Calculated properties

| formula | space group | functional | remark | formation energy [eV per atom] |
|---|---|---|---|---|
| calcium cobalt nickel silicide (Ca₂Co₃NiSi₄) | C222 | HSE | doubtful: it includes the strain energy of another functional's geometry | -0.45 |
| Mn-Fe-Co-Ni compound Mn₃Fe₉Co₂Ni | Cm | HSE | doubtful: it includes the strain energy of another functional's geometry | 0.48 |
| magnesium cadmium zinc oxide (MgCdZn₂O₄) | I4̄2m | TM | doubtful: it includes the strain energy of another functional's geometry | -1.62 |
| copper chromium iodide (Cu₂CrI₆) | R3 | optPBE-vdW | - | -0.53 |